Calculated properties

compound, symmetry, system, functional, result
TiSeS, Imma, 1 + 1 superlattice, GGA-PBEsol, average DOS within approximately ±0.4 eV of the Fermi level 0.282 states/eV per atom
MoWIrPt5, Amm2, 1 + 1 superlattice, DFT-LDA, average DOS within approximately ±0.4 eV of the Fermi level 0.821 states/eV per atom
PdPtSi, P4/nmm, -, AM05, average DOS within approximately ±0.4 eV of the Fermi level 0.224 states/eV per atom
Pd5Pt5Ru2, "Pmmm, #47", "m/n superlattice, m = 1, n = 1", GGA-PBEsol, average DOS within approximately ±0.4 eV of the Fermi level 1.473 states/eV per atom
Hg2BiSbAs2, Pm, 1 + 1 superlattice, r²SCAN, average DOS within approximately ±0.4 eV of the Fermi level 0.287 states/eV per atom
FeNiCo6Al4, Pmmm, 1 + 1 superlattice, r²SCAN-L, average DOS within approximately ±0.4 eV of the Fermi level 0.537 states/eV per atom; spin polarization near EF -26.12 %; largest local magnetic moment (spin contribution) 2.802 μ_B
InSn, "P-6m2, #187", "m/n superlattice, m = 1, n = 1", GW (G₀W₀@PBEsol), average DOS within approximately ±0.4 eV of the Fermi level 0.553 states/eV per atom
Co2PtPdCu2, P-4m2, -, DFT-LDA, average DOS within approximately ±0.4 eV of the Fermi level 1.353 states/eV per atom; spin polarization near EF -78.66 %; largest local magnetic moment (spin contribution) 1.844 μ_B